Simulation summary

formula; symmetry; method; remark; result
intermetallic DyNi4Cd; F-43m; r2SCAN meta-GGA; "4f moments left out; the magnetic order is undecided"; "maximum local magnetic moment 0.21 μB; saturation magnetization 0.09 T; absolute DOS spin polarization at EF 27 %; E(lowest non-FM order) − E(FM) 2 meV per magnetic atom"
copper germanate (CuGeO3); Pnma; r2SCAN+U; -; "maximum local magnetic moment 0.71 μB; saturation magnetization 0.00 T; E(lowest non-FM order) − E(FM) -36 meV per magnetic atom"
MnGeO4; Cmmm; r2SCAN meta-GGA; -; "maximum local magnetic moment 2.45 μB; saturation magnetization 0.00 T; E(lowest non-FM order) − E(FM) -11 meV per magnetic atom"
vanadium tungsten oxide VWO4; P-1; r2SCAN+U; -; "maximum local magnetic moment 1.53 μB; saturation magnetization 0.00 T; E(lowest non-FM order) − E(FM) -5 meV per magnetic atom"
intermetallic Fe7Ni5; Cmmm; r2SCAN meta-GGA; -; "maximum local magnetic moment 3.02 μB; saturation magnetization 2.03 T; absolute DOS spin polarization at EF 60 %; E(lowest non-FM order) − E(FM) 45 meV per magnetic atom"
barium titanium oxide Ba2Ti2O5; P4/mmm; r2SCAN meta-GGA; -; "maximum local magnetic moment 0.32 μB; saturation magnetization 0.00 T; absolute DOS spin polarization at EF 0.00 %; E(lowest non-FM order) − E(FM) -14 meV per magnetic atom"
manganese nickel arsenide MnNiAs; P4/nmm; r2SCAN meta-GGA; -; "maximum local magnetic moment 3.79 μB; saturation magnetization 0.00 T; absolute DOS spin polarization at EF 0.00 %; E(lowest non-FM order) − E(FM) -51 meV per magnetic atom"
beryllium cobalt selenide Be3CoSe4; I-42m; r2SCAN meta-GGA; -; "maximum local magnetic moment 2.35 μB; saturation magnetization 0.00 T; E(lowest non-FM order) − E(FM) -19 meV per magnetic atom"